We ran r²SCAN+rVV10 on the reaction N-H* + Ru(C6H6)(chd) → N-Ru(C6H6)(chd·H)* (Ru(C6H6)(chd) = (benzene)(1,3-cyclohexadiene)ruthenium) at a full inhibitor layer of acetylacetone (enol) (bound by Hacac + NH2* → C5H7O2* + NH3; 3.4 per nm²), less one molecule per cell, on non-crystalline Si₃N₄ with 4.3 surface NH₂ and 4.3 surface NH per square nanometer (A = 1.16 nm² per cell) (remark: not checked against measurements; a spectator ligand has slipped on or left its metal; an unconfirmed saddle; its edge-sharing tetrahedra may be unusually reactive; one patch of a glass that a learned potential made; the slab has a lower form) and found that its ΔE‡ relative to the separated reactants is 1.94 eV, its activation energy from the adsorbed state is 2.63 eV and its shift of the transition-state energy by the inhibitor, inhibited less uninhibited surface, each at its best site is 1.01 eV. When SiCl₄/W₂N(001) (clean surface, tetragonal β-Mo₂N-type phase) (molecular adsorption, coverage 0.68 nm⁻²) is calculated with vdW-DF2 (remark: the same calculation in r2SCAN+rVV10 missed its lab check; the clean slab has a lower form in this method; the surface is metastable, as it has a lower form; at best metastable, as a reacted form is lower in r2SCAN+rVV10; a bond of the surface opens), the adsorption energy, negative when adsorption is favourable is -1.91 eV. We ran rev-vdW-DF2 on Ni4/MoS₂ monolayer, freestanding, with 1 in 16 top S atoms vacant (lowest total energy among the structures sampled, no cluster-surface reaction) (remark: the same calculation in r2SCAN+rVV10 missed its lab check) and found that its formation energy per metal atom (reference: bulk metal) is 1.04 eV. We ran r²SCAN+rVV10 on a surface Si atom (bonded to H and 2 Si, and to Br of the adsorbate; level with the adsorbate-free surface's top heavy atom; one of 2 alike) beside reacted Br2 (split into 2 × Br (on Si)) on Si(100)-(2×1):H with H–Si–Si–H dimers (surface concentration Γ = 0.85 nm⁻²) (remark: other products may be lower) and found that its silicon–hydrogen bond length is 1.48 angstrom, its length of the Si–Si bond is 2.33 angstrom and its Si–Br(ads) bond length is 2.24 angstrom. We ran r2SCAN on planar-constrained hexagonal h-AlN with 16.7% of the cations replaced by In (lattice-matched in plane to wurtzite (0001), biaxially strained by +1%, one SQS supercell (Al₄₀In₈N₄₈)) (remark: not checked against measurements) and found that its relative energy with respect to the wurtzite film is 439.4 meV per formula unit. We ran scalar-relativistic MP2 on an isolated pair of neutral Na and Cd atoms (lowest electronic state found, relative to the separate atoms) (remark: not checked against measurements) and found that its V(r = 1.1 Å) is 62.31 eV, its V(r = 1.2 Å) is 40.40 eV, its V(r = 1.3 Å) is 26.71 eV, its V(r = 1.4 Å) is 18.05 eV, its V(r = 1.5 Å) is 12.48 eV and its V(r = 1.6 Å) is 8.818 eV. When a Zn atom (with a share of the trapped electrons; neighbours O at 1.88 and 1.94 Å; nearest metal In at 2.60 Å; 4.47 Å from the defect) at interstitial H (charge -1; as a hydroxyl; nearest metals Zn at 2.5 Å, In at 2.8 Å, In at 2.8 Å, Ga at 3.0 Å and Ga at 3.1 Å) in amorphous indium gallium zinc oxide with an atomic ratio of In:Ga:Zn = 4:1:1 is calculated with r²SCAN ΔSCF (remark: not checked against measurements; a learned potential made the glass; it may ionize in a larger cell; metals trap two of the electrons, and in HSE06 such forms are almost never as stable as charge +1; without the cell's charged background, about 0.2 eV higher per unit of positive charge), the ΔBE(Zn 2p) relative to the Zn mean in the defect-free film is -0.05 eV. We ran PBE0-D3(BJ)//ωB97X-D3(BJ) on the gas-phase dissociative ionization e⁻ + phenol → OPh + H⁺ + 2 e⁻ and found that its thermochemical threshold E_th(0 K) is 17.19 eV.